Computed values

According to r²SCAN+rVV10, Cu solute at the Rh(111)∥BLG coincidence-lattice interface (substituting on the most open Rh site, one solute atom per 0.81 nm², matched at 13:16 surface cells, rotated by 13.9°, graphene strained by -1.6% and -1.6%) (remark: not checked against measurements; an idealized interface, with no sites tried inside the graphene) has a segregation energy from a substitutional site in bulk Rh (negative if bound) of -0.37 eV.

At the r²SCAN level, In at the Σ3 symmetric tilt boundary with (112) boundary plane and [1-10] tilt axis in fcc Rh (substituting for Rh 0.5 Å from the boundary plane, one solute atom per 0.71 nm²) (remark: this method missed its lab check) shows a segregation energy from a substitutional site in bulk Rh (negative if bound) of -0.24 eV.

According to r²SCAN, Ta at the coherent interface of Rh(111) with Ru(0001) (substituting for Rh 1.1 Å from the interface plane, one solute atom per 0.75 nm², matched at 1:1 surface cells, rotated by 0°, Ru strained by -0.6% and -0.6%) (remark: not checked against measurements; an idealized interface, with no sites tried inside the Ru) has a segregation energy from a substitutional site in bulk Rh (negative if bound) of 0.50 eV.